First-principles data

Compound; Space group; System; Functional; Remark; Result
clean (110) facet of W; -; "reaction C11H19O2* + H2O → Hthd + OH* at a full inhibitor layer of 2,2,6,6-tetramethyl-3,5-heptanedione (enol) (bound by Hthd → C11H19O2* + ½ H2; 1.3 per nm²), lateral cell area: 1.48 nm²"; r2SCAN+rVV10; -; Bader charge of the reacting H atom at the transition state 0.64 e
amorphous gallium-zinc oxide (2:1 Ga:Zn); -; O atom (bonded to 1 Ga and 2 Zn at 1.81 to 2.06 Å), quenched structure 2, no defects; HSE06 on r2SCAN geometries; "such values missed their lab check; a learned potential made the glass"; quadrupole coupling C_Q of ¹⁷O 5.27 MHz
gas-phase dissociative electron attachment e⁻ + APTES → Si(OEt)3 + NH2CH2CH2CH2⁻; -; parent molecule: (3-aminopropyl)triethoxysilane; ωB97M-V//ωB97X-D3(BJ); not checked against measurements; thermochemical threshold energy at 0 K 3.94 eV
[Ge(H2PO4)2(OH)2(H2O)](aq); -; "trigonal bipyramidal, singlet, ligand bound by 2 phosphoryl O, protonated at phosphoryl O ×4; ligand, in any protonation state: phosphate"; B3LYP-D4/C-PCM with no outer waters; -; "shortest bond length from Ge to the ligand's phosphoryl O 1.826 Å; longest bond length from Ge to the ligand's phosphoryl O 1.875 Å; shortest bond length from Ge to hydroxide 1.762 Å; longest bond length from Ge to hydroxide 1.782 Å; bond length from Ge to water 2.083 Å"
amorphous InGaZnO4; -; "O atom (neighbours Zn at 1.94 Å (which has 4 O), Zn at 2.00 Å (5 O), Zn at 2.03 Å (5 O), In at 2.29 Å (6 O); 3.51 Å from the defect) at an O vacancy holding one H (charge -1; as H on metal; the missing O was bonded to 1 In, 1 Ga and 1 Zn; nearest metals Ga at 1.8 Å, Zn at 2.1 Å, In at 2.6 Å, Zn at 2.7 Å and Zn at 3.3 Å)"; r2SCAN ΔSCF; "not checked against measurements; a learned potential made the glass; it may ionize in a larger cell; metals trap two of the electrons, and in HSE06 such forms are almost never as stable as charge +1; includes a lasting rearrangement of the glass; without the cell's charged background, about 0.2 eV higher per unit of positive charge"; core-level O 1s binding-energy shift (relative to its element's mean in the defect-free film) -1.25 eV
boron phosphide; F-43m, #216; Lomer edge dislocation, Burgers vector 1/2⟨110⟩, line along ⟨110⟩, glide plane (001), core structure: 5/7 ring, dipole array with cores 15 Å apart; DFT-r2SCAN; "not checked against measurements; the crystal between the cell's cores is strongly sheared"; "line energy (core and elastic parts, mean of the B and P cores) 1.975 eV/Å; prelogarithmic elastic factor 1.054 eV/Å; excess volume per unit length (mean of the B and P cores) 3.1 Å³/Å"
scandium-doped HfO2 in the polar Pca2_1 phase, Sc on 12.5% of cation sites with compensating V_O on 3.12% of O sites; -; zero stress, single Hf28Sc4O62 SQS, lowest-energy unconstrained switching path found, 32 f.u. reversed; DFT (LDA); not checked against measurements; switching barrier 24.9 meV per formula unit
bare Cu(111); -; "C atom (bonded to O and Ru, and to Cu of the surface; one of 2 alike) of intact adsorbed tricarbonyl(1,3-cyclohexadiene)ruthenium, coverage 1.14 per nm²"; PBEsol ΔSCF on r2SCAN+rVV10 geometries; "not checked against measurements; at best metastable, as a reacted form is lower"; core-level C 1s binding-energy shift (relative to C bonded to O and Ru in gaseous Ru(chd)(CO)3, after adding the adsorbate-free surface's work function) -2.00 eV
aqueous oxidation of the Si-Si bond of SiH2-SiH2 in the ring SiH2(SiH2)3 (a cluster model of amorphous silicon) by H2O2; -; 3 additional explicit water molecules, 1 M etchant, single-step oxidation; PBE0-D3(BJ)/SMD//B3LYP-D4; "this method missed its lab check; the change with temperature is unreliable"; log10 of the Eyring rate per bond in s⁻¹ (80 °C, 1 mol/L of etchant) -3.3
amorphous mixed oxide of indium, gallium and zinc in the atomic proportions 1:2:1; -; "In atom (neighbours O at 2.09, 2.13, 2.15, 2.21, 2.28 and 2.41 Å; nearest metal Ga at 3.15 Å; 5.06 Å from the defect) at an O vacancy (charge +1; the missing O was bonded to 2 Ga and 1 Zn; nearest metals Ga at 1.7 Å, Zn at 2.0 Å, Ga at 2.6 Å, Zn at 3.4 Å and Ga at 3.5 Å)"; LAK on r2SCAN geometries; "not checked against measurements; a learned potential made the glass; the isotropic part lacks core polarization; this form is never the stable one in HSE06"; "isotropic ¹¹⁵In hyperfine coupling 36.3 MHz; principal ¹¹⁵In hyperfine value (smallest in size) 34.3 MHz; principal ¹¹⁵In hyperfine value (middle in size) 34.6 MHz; principal ¹¹⁵In hyperfine value (largest in size) 39.9 MHz"
amorphous indium-zinc oxide (1:2 In:Zn); -; "O atom (bonded to 1 In and 3 Zn; 2.63 Å from the defect) at an O vacancy (charge 0; the missing O was bonded to 1 In and 3 Zn; nearest metals In at 1.3 Å, Zn at 1.7 Å, Zn at 2.4 Å, Zn at 2.6 Å and Zn at 3.5 Å)"; LAK on r2SCAN geometries; "such values missed their lab check; a learned potential made the glass"; quadrupole coupling C_Q of ¹⁷O -0.65 MHz
dissociation of gas-phase MoClBr3⁺ into MoBr3⁺ and Cl; -; -; ωB97M-V//ωB97X-D3(BJ); not checked against measurements; dissociation energy at 0 K 3.47 eV
monoclinic hafnium oxide; P21/c, #14; hydrogen interstitial, charge 0, spin 1/2, about C1 symmetry, nucleus: Hf with 7 O at 2.05 to 2.26 Å and 1 H at 2.13 Å, 2.13 Å from the atom with the most spin; PBEsol on HSE06 geometries; "this charge is never the stable one; the isotropic part lacks core polarization"; "isotropic ¹⁷⁷Hf hyperfine coupling a 21.0 MHz; axial ¹⁷⁷Hf hyperfine coupling b (A∥ = a + 2b) 7.84 MHz"
H3O⁺-promoted acid hydrolysis of the Si-Cl bond of the halogen-etched Si model cluster Si(SiH3)3-Cl in water; -; 3 added explicit waters, c(etchant) = 1 mol/L, along the associative path; ωB97M-V/C-PCM//B3LYP-D4; "this method missed its lab check; probably too high, as the hydronium must stay beside the bond"; "Gibbs energy of the reactant complex relative to the separated reactants (25 °C) 42.9 kJ/mol; Gibbs energy of the intermediate relative to the separated reactants (adduct, 25 °C) 74.4 kJ/mol; Gibbs energy of the second transition state relative to the separated reactants (Si-Cl breaks and H transfer, 25 °C) 94.3 kJ/mol; Gibbs energy of the product complex relative to the separated reactants (25 °C) 80.8 kJ/mol"
Si(111):H with a single H on every topmost Si atom; -; Xe atom (no bond to the surface) of reacted XeF2 (split into Xe (with no bond to the surface), F (on Si) and HF (with H from the slab, with no bond to the surface)), θ = 0.87 nm⁻²; PBEsol ΔSCF on r2SCAN+rVV10 geometries; "not checked against measurements; other products may be lower"; core-level Xe 3d5/2 binding-energy shift (relative to Xe bonded to 2 F in gaseous XeF2) -4.36 eV
BuNH2 adsorbed on β-Si3N4(0001) with 6.0 F and 6.0 NH per nm²; -; coverage 0.67 per nm², intact; RPBE-D3//r2SCAN+rVV10; not checked against measurements; adsorption energy (negative if bound) -0.55 eV